DFT results

Compound  Space group  Case  Method  Hole mass (harmonic mean over directions) [m_e]
Mo4S3Se4Te  Cm  +0.8% uniaxial strain along [010]  GFN1-xTB (tight binding)  2.272